Ni atom dissolved interstitially in amorphous La2Hf2O7, charge 0, mean over cells' lowest sites by r2SCAN meta-GGA (remark: not checked against measurements; a learned potential made the glass) -> E_sol vs. bulk Ni 1.63 eV, solution energy (atomic Ni reference) -2.96 eV
free-standing HfO2 slab (parent phase: cubic Fm-3m, orientation: (111), cation layers: 5), with 2 H2O taken up on each face per 44 Å² cell by LDA on r2SCAN+rVV10 geometries (remark: not checked against measurements; the film left that phase as it relaxed, and what it became depends on the search) -> slab energy in excess of the bulk crystal and free H2O at 0 K, divided by the total area of both surfaces -0.023 J/m², relative energy ΔE taking the bulk m-phase (P21/c) and isolated H2O at 0 K as zero 159.6 meV per cation
clean bixbyite In2O3(111) surface, surface O atom (bonded to 3 In, and to Ta of the adsorbate; 0.5 Å below the adsorbate-free surface's top heavy atom) beside reacted TaCl5 (split into Cl4Ta (on In and O) and Cl (on In)), coverage 0.56 per nm² by r2SCAN ΔSCF on r2SCAN+rVV10 geometries (remark: its lab check passed, but had no case like this; other products may be lower) -> O 1s binding energy (referenced to the vacuum level of the adsorbate-free surface, calibrated to one measured line) 535.78 eV, ΔE_B(O 1s) relative to the substrate line 0.84 eV, initial-state part of BE(O 1s) − BE(substrate O 1s) 0.58 eV, relaxation contribution to the O 1s chemical shift with respect to the substrate peak 0.26 eV
clean AlN(0001)-(2×2) surface with Al adatoms, neutral Y atom on Al's site, 1.00 nm² cell by HSE06-D3(BJ)//r2SCAN+rVV10 (remark: includes a rearrangement of the surface; its k-points omit Γ, so the gap may be too wide) -> calculated gap of the thin slab with its surface states (with Y in an adatom's place) 1.63 eV, highest occupied level of the slab (with Y in an adatom's place, relative to vacuum) -3.49 eV, lowest unoccupied level of the slab (with Y in an adatom's place, relative to vacuum) -1.86 eV, calculated gap of the thin slab with its surface states (with Y in the top atomic layer (a site that bears an adatom)) 1.45 eV, highest occupied level of the slab (with Y in the top atomic layer (a site that bears an adatom), relative to vacuum) -4.26 eV, lowest unoccupied level of the slab (with Y in the top atomic layer (a site that bears an adatom), relative to vacuum) -2.81 eV
the gas-phase ligand exchange Ti(CH3)2Cp2 + AlCl3 → Ti(CH3)2CpCl + AlCpCl2 by PBE0-D3(BJ)//ωB97X-D3(BJ) (remark: not checked against measurements; a lower saddle may exist) -> singlet TS enthalpy at 298 K with respect to the isolated reactants (step 1 of 2) 10.2 kJ/mol
CH3CH2I adsorbed on Rh(111) precovered with 1.9 (EtCp) per nm², 1.57 nm² cell by RPBE//rev-vdW-DF2 (remark: the same calculation in rev-vdW-DF2 missed its lab check on clean surfaces) -> adsorbate binding energy (negative = attractive) -0.11 eV
gaseous Al(N(CH3)2)2(Me-amd), 10 Pa in 100 Pa of N2, Me-amd: N,N'-dimethylacetamidinate by unimolecular rate theory on ωB97M(2)//PBE0-D3(BJ) (remark: the same calculation in ωB97M-V missed its lab check on main-group rates) -> log10 k_uni (k_uni in s⁻¹, summed over all one-step decomposition channels) at 400 °C -1.8
EtOH adsorbed on a free monolayer of MoSe2, coverage 0.66 per nm², intact by r2SCAN+rVV10 (remark: not checked against measurements) -> electronic adsorption energy ΔE_ads, exothermic negative -0.29 eV
CH3* on Ir(211) at an acac precoverage of 1.6 nm⁻², 1.82 nm² cell, acac: acetylacetonate by r2SCAN+rVV10//rev-vdW-DF2 (remark: the same calculation in rev-vdW-DF2 missed its lab check on clean surfaces; the layer has a lower arrangement that the search missed; the search may have missed a lower arrangement of the layer) -> adsorbate binding energy (negative = attractive) -2.53 eV
HCOO adsorbed on Ru(0001) precovered with 5.9 CO per nm², 1.02 nm² cell by rev-vdW-DF2 -> net Bader charge of the adsorbate -0.54 e, work function shift upon adsorption -0.23 eV, highest unscaled harmonic adsorbate frequency ω_max 2978 1/cm
wurtzite GaN, Cd incorporated on the Ga sublattice neighboring Zn incorporated on the Ga sublattice, charge -1, spin 1/2, about C1 symmetry, nucleus: N with 2 Ga at 1.91 to 1.92 Å, 1 Zn at 2.01 Å and 1 Cd at 2.22 Å, with the most spin by DD-PBE0 on HSE06 geometries -> isotropic hyperfine parameter A_iso of ¹⁴N 18.8 MHz, ¹⁴N anisotropic hyperfine constant b (A∥ = a + 2b) 26.6 MHz, ¹⁴N quadrupole coupling constant e²qQ/h 3.91 MHz, net unpaired spin inside the atomic Voronoi polyhedron 0.553 electrons
ordered Hf0.5Zr0.5O2 (Pc), C incorporated on the O sublattice neighboring Ti incorporated on the Hf sublattice, polar orthorhombic phase, Hf and Zr in alternate (001) planes, charge -2, on the O site with 2 Hf at 2.12 to 2.24 Å and 2 Zr at 2.15 to 2.26 Å by r2SCAN meta-GGA (remark: such values missed their lab check) -> initial-state O 1s core-level binding energy shift relative to the pristine crystal for an atom 3.3 Å from the defect center (higher value of 2 inequivalent site types at that distance) -0.35 eV, initial-state O 1s BE shift vs. pristine bulk (one atom at 3.4 Å from the defect center, lower-valued of 2 distinct environments there) -0.35 eV, initial-state O 1s core-level binding energy shift relative to the pristine crystal for an atom 3.4 Å from the defect center (higher value of 2 inequivalent site types at that distance) -0.28 eV, defect-induced change in the 1s binding energy of one oxygen atom 3.6 Å from the center of the defect (initial-state model, relative to the perfect crystal) -0.33 eV, defect-induced change in the 1s binding energy of one oxygen atom 4.9 Å from the center of the defect (initial-state model, relative to the perfect crystal) -0.38 eV